Computed values

| crystal | space group | system | theory | remark | result |
|---|---|---|---|---|---|
| MgAl2O4 spinel | Fd-3m | Nb on Al's site | HSE | less sure for a partly filled d or f shell; the host's gap may be too narrow | (+/2+) defect level above the top of the valence band 3.28 eV; (+/2+) defect level below the bottom of the conduction band 3.90 eV; (0/+) defect level above the top of the valence band 4.51 eV; (0/+) defect level below the bottom of the conduction band 2.67 eV; (-/0) defect level above the top of the valence band 5.74 eV; (-/0) defect level below the bottom of the conduction band 1.45 eV |
| AsGaIn≡As• defect near the interface of Al2O3 on As-ended In0.5Ga0.5As(001) | - | 1.4 Å into the In0.5Ga0.5As from interface 2, the lower As-terminated (001) face of In0.5Ga0.5As against Al2O3, total charge 0, reaction: among the atoms of As-Cl + H2O, a step that breaks As-Cl, Al-O, Al-O and O-H and forms As-O, O-H, O-Al, Al-Cl and Al-O | r2SCAN+rVV10 | one path at one site in one model; an end point may not be fully relaxed; the path dips below its start; not checked against measurements | ΔE = E_final − E_initial 1.36 eV |
| Re_3/TaC(100) (clean surface) | - | unreacted with the surface | RPBE | the same calculation in r2SCAN+rVV10 missed its lab check | energy of the heaped or upright form relative to the flat-lying form 2.34 eV |
| w-aluminum nitride | - | O–Ga complex (O(N)–Ga(Al)), charge 0, spin 1/2, about Cs symmetry, nucleus: Al with 4 N at 1.87 to 1.90 Å, 3.09 Å from the atom with the most spin, mean of 2 alike | DD-PBE0 on HSE06 geometries | this charge is never the stable one | ²⁷Al quadrupolar coupling constant 2.00 MHz; spin density integrated over the atom's Voronoi cell 0.010 electrons |
| clean gold (111) surface | - | ordered monolayer of the amine C18H39N (R-NH2 → RNH2*, R = octadecyl), 4.58 molecules per nm², 1 per cell | rev-vdW-DF2 | this kind of calculation missed its lab check; such tilts were far too large; without the herringbone reconstruction | chain tilt angle from the surface normal 39 ° |
| zinc-blende GeSi | F-43m | interstitial Cu, ordered model, charge +1 | HSE06 (partly with r2SCAN force constants) + T-matrix | not checked against measurements; the real, disordered material conducts heat much less well | lowest resonance frequency in phonon scattering from the phase shifts, including broad resonances 1.9 THz |
| bare TiN(100) | - | C atom (in C5O5W; bonded to O and W; one of 5 alike) of the adsorbed product of the step W(CO)6 → W(CO)5* + CO*, coverage 0.86 per nm² | r2SCAN+rVV10 | the program warned about the relaxation's electronic state; the product may have lower forms | C–O bond length 1.19 Å; C–W bond length 1.98 Å; vertical position with respect to the top non-H surface atom prior to adsorption 2.7 Å |
| polar orthorhombic (Pca21) Hf0.5Zr0.5O2 | - | (011) film at -2% biaxial strain, one quasi-random Hf16Zr16O64 cell, uniform polarization reversal through the tetragonal structure | r2SCAN+rVV10 | - | mean anion–cation relative displacement 0.597 Å; path-averaged effective charge of an anion -1.98 e |